crystal  space group  system  theory  calculated energy band gap [eV]
Cu3In  No. 194  (0001)-oriented surface, 4.3 Å thick film  GGA-PBEsol  0.0
RuPtNiAl3  No. 99  (110)-oriented surface, 8.6 Å thick film  HSE  0.0
Sr3HfFe2O9  No. 164  -  PBEsol+U  0.0
Y3Zn2Ga  P4/mmm  (110) surface, 9.9 Å film  r²SCAN  0.0
Hf2Ni2Zn3  No. 12  (001)-oriented surface, 11.6 Å thick film  HSE  0.0
Ga3Al2As3PSb  No. 5  -  HSE  1.5
HfZr2Rh3  -  (001)-oriented slab, ≈15-Å-thick layer with the outermost Rh substituted by Ni, indices in the ordered crystal's lattice basis  HISS  0.0
Au4Cu4Ge  I4/mmm  (001) surface, 3.8 Å film  HSE  0.0